Simulation summary

Formula; System; Functional; Remark; Reaction energy (from the separated reactants to the separated products, at the best site found) [eV]
hydroxylated monoclinic HfO2(-111), with 2.3 terminal OH, 2.3 bridging OH and 2.3 H2O per nm²; reaction O-H* + BCl3 → O-BCl2* + HCl (first ligand exchange), 1.31 nm² cell; RPBE//r2SCAN+rVV10; not checked against measurements; -0.58